Computed values

compound, symmetry, functional, result
tetragonal In₂GeS, #122, Boltzmann equation in r²SCAN+rVV10, "share of the lattice thermal conductivity that is tunnelling between modes at 300 K by the Boltzmann equation in r2SCAN 1.49 %; ratio of the best direction's lattice thermal conductivity to the worst's at 300 K by the Boltzmann equation in r2SCAN 1.08; lattice thermal conductivity in its worst direction at 300 K by the Boltzmann equation in r2SCAN 7.99 W/(m K); mean width of the phonons, as a share of their frequency, at 300 K by the Boltzmann equation in r2SCAN 0.88 %; mean lattice thermal conductivity at 300 K by the Boltzmann equation in r2SCAN 8.41 W/(m K)"
tetragonal ordered Mg₀.₇₅Cd₀.₂₅Te, #115, Boltzmann equation in r²SCAN+rVV10, "share of the lattice thermal conductivity that is tunnelling between modes at 300 K by the Boltzmann equation in r2SCAN 0.91 %; ratio of the best direction's lattice thermal conductivity to the worst's at 300 K by the Boltzmann equation in r2SCAN 1.37; lattice thermal conductivity in its worst direction at 300 K by the Boltzmann equation in r2SCAN 4.83 W/(m K); mean width of the phonons, as a share of their frequency, at 300 K by the Boltzmann equation in r2SCAN 1.15 %; mean lattice thermal conductivity in r2SCAN with dispersion forces at 300 K 6 W/(m K)"
orthorhombic ordered In₀.₅Al₀.₅N, #33, Boltzmann equation in r²SCAN, "share of the lattice thermal conductivity that is tunnelling between modes at 300 K by the Boltzmann equation in r2SCAN 0.00 %; ratio of the best direction's lattice thermal conductivity to the worst's at 300 K by the Boltzmann equation in r2SCAN 1.08; lattice thermal conductivity in its worst direction at 300 K by the Boltzmann equation in r2SCAN 49.74 W/(m K); mean width of the phonons, as a share of their frequency, at 300 K by the Boltzmann equation in r2SCAN 0.40 %; mean lattice thermal conductivity in r2SCAN at 300 K 52.06 W/(m K)"
Ba2W3O10, C2/m, Boltzmann equation in r²SCAN+rVV10, "share of the lattice thermal conductivity that is tunnelling between modes at 300 K by the Boltzmann equation in r2SCAN 18.01 %; mean width of the phonons, as a share of their frequency, at 300 K by the Boltzmann equation in r2SCAN 2.50 %"
tetragonal Cu₂BeSiTe₄, #121, Boltzmann equation in r²SCAN, "share of the lattice thermal conductivity that is tunnelling between modes at 300 K by the Boltzmann equation in r2SCAN 0.63 %; ratio of the best direction's lattice thermal conductivity to the worst's at 300 K by the Boltzmann equation in r2SCAN 1.28; lattice thermal conductivity in its worst direction at 300 K by the Boltzmann equation in r2SCAN 11.26 W/(m K); mean width of the phonons, as a share of their frequency, at 300 K by the Boltzmann equation in r2SCAN 0.90 %; mean lattice thermal conductivity in r2SCAN at 300 K 13.4 W/(m K)"
rhombohedral ordered Ba₀.₅Sr₀.₅O, #166, Boltzmann equation in r²SCAN, "share of the lattice thermal conductivity that is tunnelling between modes at 300 K by the Boltzmann equation in r2SCAN 5.71 %; ratio of the best direction's lattice thermal conductivity to the worst's at 300 K by the Boltzmann equation in r2SCAN 1.02; lattice thermal conductivity in its worst direction at 300 K by the Boltzmann equation in r2SCAN 3.94 W/(m K); mean width of the phonons, as a share of their frequency, at 300 K by the Boltzmann equation in r2SCAN 4.65 %; mean lattice thermal conductivity in r2SCAN at 300 K 3.96 W/(m K)"
tetragonal Rb₂CdGeTe₄, #121, Boltzmann equation in r²SCAN, "share of the lattice thermal conductivity that is tunnelling between modes at 300 K by the Boltzmann equation in r2SCAN 10.26 %; ratio of the lattice thermal conductivity in r2SCAN at 300 K in the best direction to that in the worst 2.31; lattice thermal conductivity in r2SCAN at 300 K in the worst direction 0.52 W/(m K); mean width of the phonons, as a share of their frequency, in r2SCAN at 300 K 3.2 %; mean lattice thermal conductivity at 300 K by the Boltzmann equation in r2SCAN 0.74 W/(m K)"
trigonal Pb₂Bi₂Te₄Se, #164, Boltzmann equation in r²SCAN+rVV10, "share of the lattice thermal conductivity that is tunnelling between modes at 300 K by the Boltzmann equation in r2SCAN 19.00 %; mean width of the phonons, as a share of their frequency, at 300 K by the Boltzmann equation in r2SCAN 4.20 %; mean lattice thermal conductivity at 300 K by the Boltzmann equation in r2SCAN 0.97 W/(m K)"
Zn2GeTe4, I-42m, Boltzmann equation in r²SCAN, "share of the lattice thermal conductivity that is tunnelling between modes at 300 K by the Boltzmann equation in r2SCAN 1.27 %; ratio of the best direction's lattice thermal conductivity to the worst's at 300 K by the Boltzmann equation in r2SCAN 1.43; lattice thermal conductivity in its worst direction at 300 K by the Boltzmann equation in r2SCAN 3.92 W/(m K); mean width of the phonons, as a share of their frequency, at 300 K by the Boltzmann equation in r2SCAN 1.14 %; mean lattice thermal conductivity in r2SCAN at 300 K 4.49 W/(m K)"
rhombohedral Bi₃InTe₆, #160, Boltzmann equation in r²SCAN+rVV10, "share of the lattice thermal conductivity that is tunnelling between modes at 300 K by the Boltzmann equation in r2SCAN 17.83 %; mean width of the phonons, as a share of their frequency, at 300 K by the Boltzmann equation in r2SCAN 4.66 %; mean lattice thermal conductivity at 300 K by the Boltzmann equation in r2SCAN 0.74 W/(m K)"
tetragonal Ag₂GaBS₄, #82, Boltzmann equation in r²SCAN, "share of the lattice thermal conductivity that is tunnelling between modes at 300 K by the Boltzmann equation in r2SCAN 14.43 %; ratio of the best direction's lattice thermal conductivity to the worst's at 300 K by the Boltzmann equation in r2SCAN 1.29; lattice thermal conductivity in its worst direction at 300 K by the Boltzmann equation in r2SCAN 0.80 W/(m K); mean width of the phonons, as a share of their frequency, at 300 K by the Boltzmann equation in r2SCAN 3.56 %; mean lattice thermal conductivity at 300 K by the Boltzmann equation in r2SCAN 0.96 W/(m K)"
AlSiCN, P3m1, Boltzmann equation in r²SCAN+rVV10, "share of the lattice thermal conductivity that is tunnelling between modes at 300 K by the Boltzmann equation in r2SCAN 0.02 %; ratio of the best direction's lattice thermal conductivity to the worst's at 300 K by the Boltzmann equation in r2SCAN 1.45; lattice thermal conductivity in its worst direction at 300 K by the Boltzmann equation in r2SCAN 237.84 W/(m K); mean width of the phonons, as a share of their frequency, at 300 K by the Boltzmann equation in r2SCAN 0.18 %; mean lattice thermal conductivity at 300 K by the Boltzmann equation in r2SCAN 309.40 W/(m K)"
orthorhombic Sc₂TiO₅, #36, Boltzmann equation in r²SCAN, "share of the lattice thermal conductivity that is tunnelling between modes at 300 K by the Boltzmann equation in r2SCAN 7.08 %; ratio of the best direction's lattice thermal conductivity to the worst's at 300 K by the Boltzmann equation in r2SCAN 1.24; lattice thermal conductivity in its worst direction at 300 K by the Boltzmann equation in r2SCAN 7.75 W/(m K); mean width of the phonons, as a share of their frequency, at 300 K by the Boltzmann equation in r2SCAN 2.27 %; mean lattice thermal conductivity in r2SCAN at 300 K 8.94 W/(m K)"
rock-salt potassium hydride, -, Boltzmann equation in r²SCAN, "share of the lattice thermal conductivity that is tunnelling between modes at 300 K by the Boltzmann equation in r2SCAN 1.28 %; ratio of the best direction's lattice thermal conductivity to the worst's at 300 K by the Boltzmann equation in r2SCAN 1.00; lattice thermal conductivity in its worst direction at 300 K by the Boltzmann equation in r2SCAN 7.88 W/(m K); mean width of the phonons, as a share of their frequency, at 300 K by the Boltzmann equation in r2SCAN 5.12 %; mean lattice thermal conductivity at 300 K by the Boltzmann equation in r2SCAN 7.88 W/(m K)"
CrGeSe3, R-3, Boltzmann equation in r²SCAN+rVV10, "share of the lattice thermal conductivity that is tunnelling between modes at 300 K by the Boltzmann equation in r2SCAN 1.00 %; mean width of the phonons, as a share of their frequency, in r2SCAN with dispersion forces at 300 K 0.7 %"
rhombohedral GdH₂Cl, #166, Boltzmann equation in r²SCAN+rVV10, "share of the lattice thermal conductivity that is tunnelling between modes at 300 K by the Boltzmann equation in r2SCAN 0.64 %; mean width of the phonons, as a share of their frequency, at 300 K by the Boltzmann equation in r2SCAN 1.27 %"